Calculated properties

* the reaction H2* + Cl* → HCl* + H* on Si-terminated tetragonal MoSi2(112): harmonic transition-state theory on optB88-vdW//rev-vdW-DF2 (remark: the same calculation in rev-vdW-DF2 missed its lab check on barriers) log10 of the forward rate constant in s⁻¹ (200 °C, per site at unit coverages) -2.9, log10 of the forward rate constant in s⁻¹ (300 °C, per site at unit coverages) -0.8, log10 of the forward rate constant in s⁻¹ (400 °C, per site at unit coverages) 0.7, log10 of the backward rate constant in s⁻¹ (300 °C, per site at unit coverages) 8.4
* reaction Ru(acac)2(CO)2* → Ru(CH3C(O)CHC(CH2)O)(acac)(CO)2* + H* on Ru(0001) precovered with 15.7 Si per nm², 1.59 nm² cell, acac: acetylacetonate: harmonic transition-state theory on optB88-vdW//rev-vdW-DF2 (remark: the same calculation in rev-vdW-DF2 missed its lab check on clean surfaces' barriers; the search may have missed a lower arrangement of the layer; the barrier may be too low, as DFT didn't follow the whole path) log10 of the forward rate constant in s⁻¹ (200 °C) 6.2, log10 of the forward rate constant in s⁻¹ (300 °C) 7.2, log10 of the forward rate constant in s⁻¹ (400 °C) 7.8, log10 of the reaction probability per collision from the gas (300 °C) -2.4
* *CH₃O → *CH₃ + *O on C54-TiSi₂(111) (Si-terminated): harmonic transition-state theory on RPBE//rev-vdW-DF2 log10 of the forward rate constant in s⁻¹ (200 °C) -0.1, log10 of the forward rate constant in s⁻¹ (300 °C) 2.4, log10 of the forward rate constant in s⁻¹ (400 °C) 4.1
* splitting of chemisorbed CH₃CH₂C into adsorbed CH₃CHC and a hydrogen adatom on Si-terminated NiSi₂(111): harmonic transition-state theory on RPBE//rev-vdW-DF2 log10 of the forward rate constant in s⁻¹ (200 °C) 5.2, log10 of the forward rate constant in s⁻¹ (300 °C) 6.6, log10 of the forward rate constant in s⁻¹ (400 °C) 7.6, log10 of the backward rate constant in s⁻¹ (300 °C, per site at unit coverages) 6.1
* CH₃CH(CH₃)O(ads) → CH₃C(CH₃)O(ads) + H(ads) on the Ni(111) surface: harmonic transition-state theory on r2SCAN+rVV10//rev-vdW-DF2 (remark: the same calculation in rev-vdW-DF2 missed its lab check on barriers) log10 of the forward rate constant in s⁻¹ (200 °C) 4.6, log10 of the forward rate constant in s⁻¹ (300 °C) 6.1, log10 of the forward rate constant in s⁻¹ (400 °C) 7.2, log10 of the backward rate constant in s⁻¹ (300 °C, per site at unit coverages) 8.4
* surface reaction Ru(cyclo[CCHCHCHCHCH])(ads) → Ru(ads) + cyclo[CCHCHCHCHCH](ads) on RuAl(100) (Al termination): harmonic transition-state theory on rev-vdW-DF2 (remark: this method missed its lab check on barriers; only an estimate, as no saddle converged) log10 of the forward rate constant in s⁻¹ (200 °C) 3.4, log10 of the forward rate constant in s⁻¹ (300 °C) 5.2, log10 of the forward rate constant in s⁻¹ (400 °C) 6.4, log10 of the backward rate constant in s⁻¹ (300 °C, per site at unit coverages) 11.4
* reaction Ta((CH3)3CN)(N(CH3)2)(NH2)* → Ta((CH3)3CN)(NH2)* + N(CH3)2* on N-terminated ε-TaN(10-11): harmonic transition-state theory on optB88-vdW//rev-vdW-DF2 (remark: the same calculation in rev-vdW-DF2 missed its lab check on barriers) log10 of the forward rate constant in s⁻¹ (200 °C) 2.3, log10 of the forward rate constant in s⁻¹ (300 °C) 4.1, log10 of the forward rate constant in s⁻¹ (400 °C) 5.3, log10 of the backward rate constant in s⁻¹ (300 °C, per site at unit coverages) 3.0
* decomposition of adsorbed CHC to adsorbed CH and adsorbed atomic carbon on the Rh(111) surface: harmonic transition-state theory on r2SCAN+rVV10//rev-vdW-DF2 (remark: the same calculation in rev-vdW-DF2 missed its lab check on barriers; the slab's lower magnetic state isn't used) log10 of the forward rate constant in s⁻¹ (200 °C) 3.9, log10 of the forward rate constant in s⁻¹ (300 °C) 5.4, log10 of the forward rate constant in s⁻¹ (400 °C) 6.5, log10 of the backward rate constant in s⁻¹ (300 °C, per site at unit coverages) 0.5
* Ti(CH₃)Br₃(a) + H(a) → TiBr₃(a) + CH₄(a) on Al₃Ti(110) (Al-terminated): harmonic transition-state theory on optB88-vdW//rev-vdW-DF2 (remark: the same calculation in rev-vdW-DF2 missed its lab check on barriers) log10 of the forward rate constant in s⁻¹ (200 °C, per site at unit coverages) 3.4, log10 of the forward rate constant in s⁻¹ (300 °C, per site at unit coverages) 5.2, log10 of the forward rate constant in s⁻¹ (400 °C, per site at unit coverages) 6.4
* Ti(NH₂)F* → Ti(NH)F* + H* on N/Ti-terminated TiN(100): harmonic transition-state theory on rev-vdW-DF2 (remark: this method missed its lab check on barriers; the barrier may be too low, as DFT didn't follow the whole path) log10 of the forward rate constant in s⁻¹ (200 °C) 5.4, log10 of the forward rate constant in s⁻¹ (300 °C) 6.7, log10 of the forward rate constant in s⁻¹ (400 °C) 7.6, log10 of the backward rate constant in s⁻¹ (300 °C, per site at unit coverages) 11.5
* SiH₃F(ads) → SiH₃(ads) + F(ads) on the Ir(211) surface: harmonic transition-state theory on r2SCAN+rVV10//rev-vdW-DF2 (remark: the same calculation in rev-vdW-DF2 missed its lab check on barriers; the path may rise further; it probably has a faster way to split; only an estimate, as no saddle converged; a reactant or product has no intact minimum; further bonds break past the saddle) log10 of the forward rate constant in s⁻¹ (200 °C) 10.2, log10 of the forward rate constant in s⁻¹ (300 °C) 10.4, log10 of the forward rate constant in s⁻¹ (400 °C) 10.5, log10 of the reaction probability per collision from the gas (300 °C) -0.6
* HCHO(ads) → CH₂(ads) + O(ads) on the Co(0001) surface: harmonic transition-state theory on r2SCAN+rVV10//rev-vdW-DF2 (remark: the same calculation in rev-vdW-DF2 missed its lab check on barriers) log10 of the forward rate constant in s⁻¹ (200 °C) 5.8, log10 of the forward rate constant in s⁻¹ (300 °C) 7.1, log10 of the forward rate constant in s⁻¹ (400 °C) 8.0, log10 of the backward rate constant in s⁻¹ (300 °C, per site at unit coverages) 1.7, log10 of the reaction probability per collision from the gas (300 °C) 0.0
* the reaction AlH2(N(CH3)3)* → AlH2* + N(CH3)3* on Cu(111): harmonic transition-state theory on RPBE//rev-vdW-DF2 log10 of the forward rate constant in s⁻¹ (200 °C) 6.6, log10 of the forward rate constant in s⁻¹ (300 °C) 7.8, log10 of the forward rate constant in s⁻¹ (400 °C) 8.7, log10 of the backward rate constant in s⁻¹ (300 °C, per site at unit coverages) 13.0
* the reaction CNH2* → CNH* + H* on Si-terminated MnP-type RhSi(011) (axes b < a < c): harmonic transition-state theory on r2SCAN+rVV10//rev-vdW-DF2 (remark: the same calculation in rev-vdW-DF2 missed its lab check on barriers) log10 of the forward rate constant in s⁻¹ (200 °C) 3.0, log10 of the forward rate constant in s⁻¹ (300 °C) 4.8, log10 of the forward rate constant in s⁻¹ (400 °C) 6.0, log10 of the backward rate constant in s⁻¹ (300 °C, per site at unit coverages) 4.3
* the reaction Mo((CH3)3CN)* → Mo* + (CH3)3CN* on Mo(111): harmonic transition-state theory on RPBE//rev-vdW-DF2 log10 of the forward rate constant in s⁻¹ (200 °C) 2.8, log10 of the forward rate constant in s⁻¹ (300 °C) 4.5, log10 of the forward rate constant in s⁻¹ (400 °C) 5.7, log10 of the backward rate constant in s⁻¹ (300 °C, per site at unit coverages) 8.3
* the reaction SiH3CH3* → CH3* + SiH3* on Si-terminated IrSi(011) (axes b < a < c) precovered with 3.2 (Cp) per nm², 1.57 nm² cell: harmonic transition-state theory on RPBE//rev-vdW-DF2 (remark: only an estimate, as no saddle converged; the reactant is unbound in this method, so this means little) log10 of the forward rate constant in s⁻¹ (200 °C) -21.9, log10 of the forward rate constant in s⁻¹ (300 °C) -16.1, log10 of the forward rate constant in s⁻¹ (400 °C) -12.1
* SiF₂N(CH₃)₂* → N(CH₃)₂* + SiF₂* step on ruthenium/silicon-terminated CsCl-type RuSi(110): harmonic transition-state theory on r2SCAN+rVV10//rev-vdW-DF2 (remark: the same calculation in rev-vdW-DF2 missed its lab check on barriers) log10 of the forward rate constant in s⁻¹ (200 °C) 0.7, log10 of the forward rate constant in s⁻¹ (300 °C) 3.0, log10 of the forward rate constant in s⁻¹ (400 °C) 4.7, log10 of the backward rate constant in s⁻¹ (300 °C, per site at unit coverages) 10.6
* the reaction AlH(CH3)2I* → Al(CH3)2I* + H* on Al-terminated γ-TiAl(110): harmonic transition-state theory on optB88-vdW//rev-vdW-DF2 (remark: the same calculation in rev-vdW-DF2 missed its lab check on barriers; an adsorbate has partly split; a reactant or product has no intact minimum) log10 of the forward rate constant in s⁻¹ (200 °C) 13.0, log10 of the forward rate constant in s⁻¹ (300 °C) 13.1, log10 of the forward rate constant in s⁻¹ (400 °C) 13.1
* *AlH(CH₃)₂ → *AlH(CH₃) + *CH₃ on the Al-terminated (110) facet of Al₃Ta: harmonic transition-state theory on RPBE//rev-vdW-DF2 log10 of the forward rate constant in s⁻¹ (200 °C) 8.2, log10 of the forward rate constant in s⁻¹ (300 °C) 9.1, log10 of the forward rate constant in s⁻¹ (400 °C) 9.7, log10 of the backward rate constant in s⁻¹ (300 °C, per site at unit coverages) 8.9, log10 of the reaction probability per collision from the gas (300 °C) -1.0
* the reaction HCO* → CH* + O* on Al/Ni-terminated NiAl(110): harmonic transition-state theory on RPBE//rev-vdW-DF2 log10 of the forward rate constant in s⁻¹ (200 °C) 4.6, log10 of the forward rate constant in s⁻¹ (300 °C) 6.0, log10 of the forward rate constant in s⁻¹ (400 °C) 7.0, log10 of the backward rate constant in s⁻¹ (300 °C, per site at unit coverages) -0.9
* CH₂C* → CH₂* + C* on Si-terminated TaSi₂(101̄2): harmonic transition-state theory on r2SCAN+rVV10//rev-vdW-DF2 (remark: the same calculation in rev-vdW-DF2 missed its lab check on barriers) log10 of the forward rate constant in s⁻¹ (200 °C) 1.0, log10 of the forward rate constant in s⁻¹ (300 °C) 3.1, log10 of the forward rate constant in s⁻¹ (400 °C) 4.5
* CH₃CHCH₂* → CH₃CHCH* + H* on Co/Si-terminated CoSi(100): harmonic transition-state theory on optB88-vdW//rev-vdW-DF2 (remark: the same calculation in rev-vdW-DF2 missed its lab check on barriers) log10 of the forward rate constant in s⁻¹ (200 °C) 2.4, log10 of the forward rate constant in s⁻¹ (300 °C) 4.2, log10 of the forward rate constant in s⁻¹ (400 °C) 5.4, log10 of the backward rate constant in s⁻¹ (300 °C, per site at unit coverages) 4.6, log10 of the reaction probability per collision from the gas (300 °C) -2.4